Q: What does r2SCAN meta-GGA give for a neutral Hf vacancy (VHf) (site 1 of 3) in Hf$_5$Ru$_4$Zn (P4/mmm, #123) (40-atom host supercell)?
A: The electronic density of states near the Fermi level (within about 0.4 eV) is 0.320 states/eV per atom.

Task: estimate the optPBE-vdW result for the (010) surface of HgZn4S3Te2 (Cm) (8.1 Å film).
Answer: ionisation energy 5.8 eV